[BLYP] NbSi2C3 (space group P3m1), neutral V(Si) (site 1 of 2), calculated in a cell of 24 atoms (remark: doubtful): density of states N(E) averaged over approximately E_F ± 0.4 eV = 0.415 states/eV per atom
[WC] MgMn6Sn3Ge3 (space group P-6m2): density of states N(E) averaged over approximately E_F ± 0.4 eV = 0.602 states/eV per atom, spin polarization near the Fermi level = -15.80 %, highest spin moment of any atom = 2.369 μ_B
[GFN1-xTB (tight binding)] NbMoS2Se2 (space group P3m1), neutral Se vacancy (site 2 of 4), 36-atom cell: density of states N(E) averaged over approximately E_F ± 0.4 eV = 0.567 states/eV per atom
[DFT (PBEsol)] zinc blende gallium bismuthide (space group F-43m), Cd(Ga), substituted fraction x = 1/16: density of states N(E) averaged over approximately E_F ± 0.4 eV = 0.148 states/eV per atom
[r2SCAN meta-GGA] SnSi7 (space group P3m1): density of states N(E) averaged over approximately E_F ± 0.4 eV = 0.070 states/eV per atom
[DFT (PBE)] RhCuAl4 (space group I422), Zn(Al), substituted fraction x = 1/16: density of states N(E) averaged over approximately E_F ± 0.4 eV = 0.420 states/eV per atom
[DFT (PBEsol)] Pt2Ni5 (space group R-3m), Fe(Ni) (site 1 of 3), 20% Fe-doped: density of states N(E) averaged over approximately E_F ± 0.4 eV = 1.290 states/eV per atom, spin polarization near the Fermi level = -57.66 %, total spin magnetic moment of the cell = 6.013 μ_B, highest spin moment of any atom = 2.733 μ_B
[AM05] Si4C3Ge (space group P-43m), neutral V(C), calculated in a cell of 64 atoms (remark: doubtful): density of states N(E) averaged over approximately E_F ± 0.4 eV = 0.101 states/eV per atom
[DFT (PBE)] Zr2Ta5C7 (space group P-1), Hf(Ta) (site 1 of 3), substituted fraction x = 1/10: density of states N(E) averaged over approximately E_F ± 0.4 eV = 0.280 states/eV per atom
[DFT (PBE)] cubic perovskite BaMoO3 (space group Pm-3m), neutral Mo vacancy, 40-atom cell: density of states N(E) averaged over approximately E_F ± 0.4 eV = 0.381 states/eV per atom
[r2SCAN meta-GGA] AuInTe2 (space group R3m), Si substituting for In, 25% Si: density of states N(E) averaged over approximately E_F ± 0.4 eV = 0.260 states/eV per atom
[GFN1-xTB (tight binding)] SiC (space group P21): density of states N(E) averaged over approximately E_F ± 0.4 eV = 0.216 states/eV per atom